Calculated properties

Sc3RhIn2AlGe2 (No. 38) by r²SCAN -> D(EF) 0.34 per eV per atom
Ba6Au3N2 (I4/mmm) by r²SCAN -> shortest Ba–N distance 2.40 Å, shortest Ba–Au distance 3.47 Å
Th2BeC2 (I4/mmm) by r²SCAN -> reflectance at 450 nm 33 %, reflectance at 550 nm 37 %, reflectance at 633 nm 45 %, reflectance at 650 nm 47 %
SmPt4In (F-43m) by r²SCAN -> reflectance at 450 nm 59 %, reflectance at 550 nm 60 %, reflectance at 633 nm 56 %, reflectance at 650 nm 55 %
Y5Rh2Ga (No. 140) by r²SCAN -> maximum ρλ over the transport axes 27.8 ×10⁻¹⁶ Ω m², transport spin polarization Pt -6 %
MgPd5Se (No. 123) by r²SCAN -> D(EF) 0.35 per eV per atom
MnNiPd2 (No. 123) by r²SCAN -> magnetic moment on the manganese atom 4.02 Bohr magnetons, magnetic moment on the nickel atom 0.83 Bohr magnetons, magnetic moment on the palladium atom 0.31 Bohr magnetons
Rb3Sb2Br9 (No. 164) by r2SCAN+rVV10 -> effective hole mass parallel to the ab plane 2.1 m0, hole effective mass along [001] 0.39 m0
La4RhIrAu2 (No. 10) by r²SCAN -> hyperbolic bandwidth 0.00 eV, average interband ε₂ between 800 and 2500 nm 24
V5Fe3 (No. 123) by r²SCAN -> D(EF) 0.74 per eV per atom
Na2UO2(P2O7) (No. 33) by r²SCAN -> 6d orbital population per U atom (occupied states) 1.7, barycentre of the filled part of the U 6d band referenced to the valence band edge Ev -3.43 eV, 5f orbital population per U atom (occupied states) 2.6, barycentre of the filled part of the U 5f band referenced to the valence band edge Ev -1.70 eV, 3p orbital population per P atom (occupied states) 1.1, barycentre of the filled part of the P 3p band referenced to the valence band edge Ev -5.03 eV
Li3Mg5GeBi3 (No. 160) by r2SCAN+rVV10 shifted to the HSE06 gap -> refractive index perpendicular to the c axis at 589 nm 4.20, refractive index nc at 589 nm 4.11
La2RhGe3 (No. 191) by r²SCAN -> reflectance at 450 nm 42 %, reflectance at 550 nm 51 %, reflectance at 633 nm 48 %, reflectance at 650 nm 49 %
Rb2NaUTe4 (No. 10) by r2SCAN+rVV10 -> shortest U–Te distance 2.93 Å, shortest Na–Te distance 3.20 Å, shortest Rb–Te distance 3.54 Å
NiCoS4 (No. 10) by r2SCAN+rVV10 -> Ni 3d partial density of states at the Fermi level per eV per Ni atom 0.15, Co 3d partial density of states at the Fermi level per eV per Co atom 0.38, S 3p partial density of states at the Fermi level per eV per S atom 0.24
InAlS2 (No. 12) by r2SCAN+rVV10 -> density of states effective mass for electrons 0.68 m0, Nc at room temperature 1.4e+19 cm^-3, energy of the next conduction band above the lowest one 0.44 eV, effective mass of a hole (m*h) 0.99 m0, hole DOS effective mass 2.0 m0, valence-band effective DOS at room temperature 7e+19 cm^-3